DFT results

## TlMg₂SbO₆ (P-1)
r2SCAN+rVV10 results
density ρ: 6.43 g/cm³
energy above the convex hull of competing phases: 34 meV/atom
atomization energy per atom: 4.59 eV per atom

## ScZrN₂ (P4/nmm)
r2SCAN meta-GGA results
density ρ: 5.82 g/cm³
energy above the convex hull of competing phases: 13 meV/atom
atomization energy per atom: 6.92 eV per atom
density of states at the Fermi level: 0.22 per eV per atom

## YOF (P2/c)
r2SCAN meta-GGA results
density ρ: 5.10 g/cm³
energy above the convex hull of competing phases: 33 meV/atom
atomization energy per atom: 6.77 eV per atom
measured: YOF (phase not stated): density 5.18 g/cm³

## RbZn₂Sb₂ (Pnma)
r2SCAN meta-GGA results
density ρ: 5.41 g/cm³
energy above the convex hull of competing phases: 34 meV/atom
atomization energy per atom: 2.07 eV per atom
density of states at the Fermi level: 0.37 per eV per atom

## Ca₂Mg(CO₃)₃ (Cc)
r2SCAN meta-GGA results
density ρ: 2.74 g/cm³
energy above the convex hull of competing phases: 22 meV/atom
atomization energy per atom: 5.96 eV per atom

## TaMoN₂ (P-6m2)
r2SCAN meta-GGA results
density ρ: 12.11 g/cm³
energy above the convex hull of competing phases: 131 meV/atom
atomization energy per atom: 6.61 eV per atom
density of states at the Fermi level: 0.46 per eV per atom

## ordered LiMg₀.₅Hg₀.₃₇₅Zn₀.₁₂₅P (Pm)
r2SCAN meta-GGA results
density ρ: 4.17 g/cm³
energy above the convex hull of competing phases: 105 meV/atom
atomization energy per atom: 2.64 eV per atom

## Ni(NO3)2 (P21/c)
r2SCAN+U results
density ρ: 3.17 g/cm³
energy above the convex hull of competing phases: -134 meV/atom

## Cs₂PbGe (Ibca)
r2SCAN meta-GGA results
density ρ: 5.15 g/cm³
atomization energy per atom: 2.34 eV per atom

## La₂NiH₆ (I4/mmm)
HSE06 hybrid DFT results
density ρ: 6.05 g/cm³

## GaCr(BO₃)₂ (R-3)
r2SCAN meta-GGA results
density ρ: 4.61 g/cm³
energy above the convex hull of competing phases: 1 meV/atom
atomization energy per atom: 6.01 eV per atom

## Ni₄VO₄(PO₄)F₂ (P2₁)
r2SCAN+U results
density ρ: 4.09 g/cm³
energy above the convex hull of competing phases: 29 meV/atom